DFT results

## monoclinic PtSc2Ge (P21/m)
r2SCAN results
reflectance at 450 nm: 43 %
reflectance at 550 nm: 51 %
reflectance at 633 nm: 53 %
reflectance at 650 nm: 54 %

## hexagonal Ir3Lu5 (P63/mcm)
r2SCAN results
reflectance at 450 nm: 54 %
reflectance at 550 nm: 52 %
reflectance at 633 nm: 60 %
reflectance at 650 nm: 60 %

## orthorhombic ZnRuY (Pnma)
r2SCAN results
reflectance at 450 nm: 62 %
reflectance at 550 nm: 61 %
reflectance at 633 nm: 61 %
reflectance at 650 nm: 62 %

## hexagonal Mg6La2Ca (P6/mmm)
r2SCAN results
reflectance at 450 nm: 62 %
reflectance at 550 nm: 74 %
reflectance at 633 nm: 71 %
reflectance at 650 nm: 69 %

## monoclinic Ba2GeSb2 (C2/m)
r²SCAN+rVV10 results
reflectance at 450 nm: 42 %
reflectance at 550 nm: 43 %
reflectance at 633 nm: 43 %
reflectance at 650 nm: 44 %

## ZnInGa2 (P21/m)
r2SCAN results
reflectance at 450 nm: 87 %
reflectance at 550 nm: 87 %
reflectance at 633 nm: 85 %
reflectance at 650 nm: 85 %

## orthorhombic AuWTa2 (Cmmm)
r2SCAN results
reflectance at 450 nm: 53 %
reflectance at 550 nm: 59 %
reflectance at 633 nm: 59 %
reflectance at 650 nm: 60 %

## tetragonal Pt4Rh5Ni (P4/mmm)
r2SCAN results
reflectance at 450 nm: 75 %
reflectance at 550 nm: 77 %
reflectance at 633 nm: 80 %
reflectance at 650 nm: 80 %

## tetragonal CuRuNi2 (P4/mmm)
r2SCAN results
reflectance at 450 nm: 68 %
reflectance at 550 nm: 75 %
reflectance at 633 nm: 76 %
reflectance at 650 nm: 76 %

## LaPdBN (P4/nmm)
r2SCAN results
reflectance at 450 nm: 29 %
reflectance at 550 nm: 22 %
reflectance at 633 nm: 36 %
reflectance at 650 nm: 40 %

## monoclinic Au5Ag2La5 (C2/m)
r2SCAN results
reflectance at 450 nm: 46 %
reflectance at 550 nm: 58 %
reflectance at 633 nm: 64 %
reflectance at 650 nm: 64 %

## orthorhombic Sn4In2NiY2 (Cmmm)
r2SCAN results
reflectance at 450 nm: 55 %
reflectance at 550 nm: 53 %
reflectance at 633 nm: 56 %
reflectance at 650 nm: 57 %

## monoclinic W3Nb4 (Cm)
r2SCAN results
reflectance at 450 nm: 55 %
reflectance at 550 nm: 57 %
reflectance at 633 nm: 59 %
reflectance at 650 nm: 60 %

## hexagonal CdCaGe (P-62m)
r2SCAN results
reflectance at 450 nm: 57 %
reflectance at 550 nm: 60 %
reflectance at 633 nm: 63 %
reflectance at 650 nm: 63 %

## hexagonal GaPt2Ba (P63/mmc)
r2SCAN results
reflectance at 450 nm: 38 %
reflectance at 550 nm: 50 %
reflectance at 633 nm: 53 %
reflectance at 650 nm: 56 %

## Tb3Ru2Ge3 (Cmcm)
r2SCAN results
reflectance at 450 nm: 43 %
reflectance at 550 nm: 43 %
reflectance at 633 nm: 44 %
reflectance at 650 nm: 45 %

## monoclinic ScY2LaS4 (P2/m)
r2SCAN results
reflectance at 450 nm: 26 %
reflectance at 550 nm: 53 %
reflectance at 633 nm: 76 %
reflectance at 650 nm: 78 %

## Y2RuZn (P4/mmm)
r2SCAN results
reflectance at 450 nm: 46 %
reflectance at 550 nm: 48 %
reflectance at 633 nm: 49 %
reflectance at 650 nm: 50 %

## orthorhombic Pt3Ru3V2 (Pmmm)
r2SCAN results
reflectance at 450 nm: 72 %
reflectance at 550 nm: 71 %
reflectance at 633 nm: 69 %
reflectance at 650 nm: 69 %

## Ta5NbRu4 (C2/m)
r2SCAN results
reflectance at 450 nm: 59 %
reflectance at 550 nm: 60 %
reflectance at 633 nm: 60 %
reflectance at 650 nm: 60 %

## tetragonal AuCu3Sr2As4 (P-4m2)
r2SCAN results
reflectance at 450 nm: 38 %
reflectance at 550 nm: 37 %
reflectance at 633 nm: 34 %
reflectance at 650 nm: 35 %

## monoclinic GaZn2Sr2 (C2/c)
r2SCAN results
reflectance at 450 nm: 53 %
reflectance at 550 nm: 61 %
reflectance at 633 nm: 65 %
reflectance at 650 nm: 66 %

## orthorhombic Bi2Sn3 (Immm)
r²SCAN+rVV10 results
reflectance at 450 nm: 81 %
reflectance at 550 nm: 80 %
reflectance at 633 nm: 79 %
reflectance at 650 nm: 80 %

## monoclinic Ga3Ag4Mg (C2/m)
r2SCAN results
reflectance at 450 nm: 74 %
reflectance at 550 nm: 77 %
reflectance at 633 nm: 82 %
reflectance at 650 nm: 82 %